Compound & Space group & Method & Largest spin moment on one atom [μB] \\
\hline
Ti2BrI5 & Amm2 & HLE17 & 1.045 \\